DFT results

| crystal | system | theory | remark | result |
|---|---|---|---|---|
| B1 scandium monoantimonide(001) surface | 14.7 Å thin film | GGA-PBEsol | - | DOS near E$_{F}$ (about ±0.2 eV) 0.187 states/eV per atom |
| cubic perovskite NbBaO$_{3}$ | point defect V$_{Nb}^{0}$, relative to the pure elements, supercell of 40 atoms | GGA-PBEsol | doubtful | formation energy E$_{f}$ 2.93 eV |